DFT results

ordered Mn2Ga0.5Al0.5 (space group Cmmm) (-1.2% (001) biaxial strain) was studied in r2SCAN, where its volume equals 11.1 Å³/atom. BaMnGa2Ge (space group P4/mmm) (+2.4% (100) biaxial strain) was studied in PBEsol, where its volume equals 21.2 Å³/atom. Within SevenNet-l3i5 (machine-learned potential), Eu4SSe2Te (space group Cmmm) is found to have a formation energy of -1.96 eV/atom. Within optB88-vdW, Mo3N (space group P-6m2) is found to have a formation energy of -0.17 eV/atom. Within r2SCAN, InGa5P3Sb3 (space group P3m1) (at a pressure of 1 GPa) is found to have a change in volume of -1.586 %. V2Pd5Pt (space group I4/mmm) was studied in HSE06 (remark: not the ground state), where its net magnetic moment equals 0.41 μB/atom. Within HSE06, PbGe3Si (space group Imm2) (+3% [010] uniaxial strain) is found to have a density of states within about 0.2 eV of the Fermi level of 0.033 states/eV per atom, an energy relative to the unstrained cell of 7.178 meV/atom and a uniaxial stress, positive in tension of 2.910 GPa. Within r2SCAN-L, ordered Ga0.25Al0.75N (space group P-43m) (-1.5% (111) biaxial strain) is found to have an energy relative to the unstrained cell of 7.830 meV/atom and a mean in-plane stress, positive in tension of -7.962 GPa. Mg2HgZn2S5 (space group R3m) was studied in r2SCAN, where its calculated smallest direct gap equals 1.543 eV. Within HSE06, Cu3Au-type TiIr3 (-2% (111) biaxial strain) is found to have a lowest optical phonon at the zone centre (negative if imaginary) of 136.2 cm⁻¹. ordered AgI0.75Cl0.25 (space group Pm-3m) was studied in PBEsol, where its formation energy equals -0.31 eV/atom. cubic ZnTe (+2.4% strain along [001], no Poisson relaxation) was studied in LDA, where its energy relative to the unstrained cell equals 3.126 meV/atom and its uniaxial stress, positive in tension equals 1.857 GPa. Within HSE06, InGa3P3Sb (space group P3m1) is found to have a calculated smallest direct gap of 0.362 eV. Zr2PdN (space group P63/mmc) was studied in PET-MAD-S 1.6 (machine-learned potential), where its volume equals 15.8 Å³/atom. ordered Sr0.25Ca0.75O (space group Pm-3m) (+3% equibiaxial strain in (001), other strain components zero) was studied in PBEsol+D3(BJ) (remark: without LO-TO splitting), where its highest zone-center phonon frequency equals 408 cm-1. Within r2SCAN, GdCuMnGe2 (space group I-4m2) (-1.2% (100) biaxial strain) is found to have a density of states within about 0.2 eV of the Fermi level of 0.394 states/eV per atom, a spin polarisation near the Fermi level of -37.84 %, a largest spin moment on one atom of 7.185 μB, an energy relative to the unstrained cell of 3.277 meV/atom and a mean in-plane stress, positive in tension of -2.542 GPa.